First-principles data

[r2SCAN with spin–orbit coupling] VNi (Pmma): magnetic anisotropy constant = 0.067 MJ/m³, magnetic anisotropy energy = 0.0099 meV per magnetic atom
[r2SCAN+U] BaCoRhO6 (P1): rms displacement at 298 K (Rh, a) = 0.068 Å, rms displacement at 298 K (Rh, b) = 0.067 Å, rms displacement at 298 K (Rh, c) = 0.083 Å, rms displacement at 298 K (O, a) = 0.097 Å, rms displacement at 298 K (O, b) = 0.096 Å, rms displacement at 298 K (O, c) = 0.106 Å
[DFT (r2SCAN)] double perovskite OsCaBa2O6: Curie temperature = 68 K
[HSE06 with spin–orbit coupling] BiAsSe3 (R3m), holes: Seebeck coefficient at 900 K (doping 1e+18 per cm³) = -13 μV/K
[HSE06 with spin–orbit coupling] Ta2La3N5Se2 (I4/mmm): undoped carriers of each sign (300 K) = 1.1e+13 per cm³
[DFT (r2SCAN)] HfEuGe2O7 (C2): spin polarisation at Fermi level = 99 %
[r2SCAN shifted to the HSE06 gap] ZrInSr2S5 (Cmc2_1): direct absorption at 589 nm = 4.3 per μm
[DFT (r2SCAN)] amorphous Sr0.9Si0.1O1.1 on GaN (remark: a learned potential made the glass): insulator density = 4.240 g/cm³, insulator's optical permittivity = 3.188